Calculated properties

1. near-interface Si dangling bond with three C back-bonds at nitrided SiO₂ on polar-face 4H-SiC, 0.7 Å into the 4H-SiC from interface 1, the Si face, (0001), of 4H-SiC against nitrided SiO2, total charge +1, reaction: Si-H → bare Si + H in a nearby bond: HISS (remark: one path at one site in one model; the same calculation in HSE06 missed its lab check) energy of the transition state relative to the neutral passivated site alone and a hole at the valence edge of 4H-SiC 2.24 eV, energy of the final state relative to the neutral passivated site alone and a hole at the valence edge of 4H-SiC 2.18 eV